Calculated properties

SnO (F$\bar{4}$3m) by SevenNet-0 (machine-learned potential) (remark: doubtful: it includes the strain energy of another functional's geometry) -> ΔE relative to Cmc21 326.8 meV atom⁻¹